At the r²SCAN+SOC level, a (100)-oriented surface of orthorhombic Hf2IrSi2 (Immm) (film 7.5 angstroms in thickness) shows a density of states within about 0.2 eV of the Fermi level of 0.653 states/eV per atom. According to PBEsol, the (100) surface of MoP2 (Cmc21) (9.4 Å film) has a density of states within about 0.2 eV of the Fermi level of 0.606 states/eV per atom. According to PBEsol, a (100)-oriented surface of monoclinic CaZn3Ge2 (C2/m) (film 14.4 angstroms in thickness) has a density of states within about 0.2 eV of the Fermi level of 0.331 states/eV per atom. According to r²SCAN, orthorhombic RbInPo (Cmcm) has a density of states within about 0.2 eV of the Fermi level of 0.080 states/eV per atom. At the PBEsol level, the (10-10) surface of Mn2Ga2Ge (P-3m1) (3.5 Å film) shows a density of states within about 0.2 eV of the Fermi level of 0.867 states/eV per atom, a spin polarisation near the Fermi level of -18.47 % and a largest spin moment on one atom of 3.085 μB. At the MS-B86bl level, hexagonal Ti3Nb3Ge2Si (P-62m) shows a density of states within about 0.2 eV of the Fermi level of 0.723 states/eV per atom. At the r²SCAN level, rhombohedral Ag3Cu (R-3m) shows a density of states within about 0.2 eV of the Fermi level of 0.259 states/eV per atom and a mean Fermi velocity of 13.38 10⁵ m/s. At the r²SCAN level, a (10-10) slab of Hf2Ni4ZnGa (~10 Å thick) shows a density of states within about 0.2 eV of the Fermi level of 0.545 states/eV per atom. At the PBEsol level, a (100)-oriented surface of monoclinic Nb2Mo3 (C2/m) (film 12.9 angstroms in thickness) shows a density of states within about 0.2 eV of the Fermi level of 0.678 states/eV per atom. At the LDA level, rhombohedral Ti2VMoC4 (R3m) shows a density of states within about 0.2 eV of the Fermi level of 0.461 states/eV per atom. According to LDA, a (100) slab of MoCo2Pt (t ≈ 7 Å, outermost Co atoms replaced with Ir) has a density of states within about 0.2 eV of the Fermi level of 1.258 states/eV per atom, a spin polarisation near the Fermi level of -13.51 % and a largest spin moment on one atom of 0.907 μB. At the HSE06 level, a (100)-oriented surface of tetragonal SrMgZnGa2 (I-4m2) (film 8.7 angstroms in thickness) shows a density of states within about 0.2 eV of the Fermi level of 0.413 states/eV per atom. According to WC, the (110) surface of LiPdH (P4/mmm) (3.9 Å film) has a density of states within about 0.2 eV of the Fermi level of 0.135 states/eV per atom. According to HSE12s+SOC, a (100) slab of La2Ru2Ga2C (around 13 Å in thickness, indices relative to the ordered structure's axes, outermost Ga exchanged for In) has a density of states within about 0.2 eV of the Fermi level of 0.488 states/eV per atom. According to PBEsol, a (100) slab of CaPd4In2 (around 8 Å in thickness, indices relative to the ordered structure's axes, outermost In exchanged for Tl) (remark: doubtful) has a density of states within about 0.2 eV of the Fermi level of 0.467 states/eV per atom. According to r²SCAN, a (010)-oriented surface of orthorhombic MgPdGa (Pnma) (film 6.3 angstroms in thickness) (remark: doubtful) has a density of states within about 0.2 eV of the Fermi level of 0.369 states/eV per atom.